According to DFT (LDA), TaNb₅V₄ (space group Amm2) (remark: doubtful: it includes the strain energy of another functional's geometry) has a mixing enthalpy with respect to I4/mmm Ta₃V₂ and I4/mmm Nb₃V₂ of 2.541 meV per atom.